According to r2SCAN+rVV10, RbGeIO6 in P312 has an incompressibility of 66 GPa. At the r2SCAN+U level, FeVO3 in Pna21 shows an incompressibility of 201 GPa. At the DFT (r2SCAN) level, SrIr2As2 in I4/mmm (spin-restricted) shows an incompressibility of 98 GPa. At the DFT (r2SCAN) level, Sr2PtIrO5 in P4/m (no spin) shows an incompressibility of 167 GPa.